Calculated properties

r2SCAN+rVV10 gives the reaction O-SiH(NMe2)2* + O3 → O-SiH(NMe2)(NMeCH2-OOOH)* (oxidant's insertion; following O-H* + SiH(NMe2)3 → O-SiH(NMe2)2* + HNMe2; the grafted Si is bonded to one O of the surface) on α-cristobalite SiO2(101) with 4.9 single silanols per nm² (1.63 nm² cell) a length of the newly formed C-O bond in the product of 1.47 Å and a length of the newly formed H-O bond in the product of 0.97 Å.

r2SCAN+rVV10 gives the reaction butanal → butanal* (bound by its C and its O) on amorphous HfO₂ surface bearing 6.7 OH groups per nm² (1.19 nm² cell) (remark: one patch of a glass that a learned potential made) a C–O bond length of the newly formed bond in the product of 1.54 Å and an O–Hf bond length of the newly formed bond in the product of 2.08 Å.

r2SCAN+rVV10 gives the etch step (*Si)2(*SiH)CH + H2O2(g) → (*Si)2CH(OH) + *SiH(OH) (H2O2 breaking the C-Si dimer bond; C in place of the reacting Si atom) on Si(100)-(2×1), with one H on each dimer atom (1.18 nm² cell) a new C–O bond length in the product of 1.45 Å and a new Si–O bond length in the product of 1.64 Å.